{"compound": "orthorhombic Ca2Zn5Ge", "space_group": "Cmcm", "method": "r2SCAN meta-GGA", "plasma energy ħω_p (r2SCAN) [eV]": 3.80, "line resistivity at 8 nm linewidth and 300 K (square cross-section, r2SCAN) [μΩ-cm]": 51.1, "phonon-limited resistivity at 77 K from the Ziman formula (r2SCAN) [μΩ-cm]": 8.70, "Drude relaxation time at 300 K (r2SCAN) [fs]": 7.2, "temperature coefficient of resistivity (TCR) due to electron-phonon scattering at 300 K, calculated with r2SCAN [% per K]": 0.352, "resistivity anisotropy ρ_max/ρ_min": 1.83}